Simulation summary

r2SCAN run on W substituting for Si at the coincidence interface of tetragonal WSi₂(110) with Ti-terminated TiN(111), one antisite in an interface area of 0.71 nm², surface-cell ratio 4:9, relative rotation 0.2°, mismatch accommodated in TiN (1.2%, 0.4%) (remark: not checked against measurements; an idealized interface, with no sites tried inside the TiN; the conductor would break within itself first) finished: free-surface segregation energy from a substitutional site in bulk WSi2 (negative if bound) (antisite atom on the TiN fracture surface) = 0.08 eV